Calculated properties

Calculations on Ti3V3C4 (space group P3m1) with HSE06 yield a D(E) averaged from about 0.2 eV below to about 0.2 eV above EF of 0.293 states/eV per atom, a spin polarization P close to the Fermi level of 15.35 % and a maximum local spin moment of 0.949 Bohr magnetons.

Calculations on ZnIrF6 (space group P-31c) with PBEsol yield a D(E) averaged from about 0.4 eV below to about 0.4 eV above EF of 0.612 states/eV per atom, a spin polarization P close to the Fermi level of -58.91 %, a Hill shear modulus of 24.00 GPa, an E_VRH of 60.75 GPa, a second-order elastic constant C11 of 60.39 GPa and a second-order elastic constant C12 of 23.97 GPa.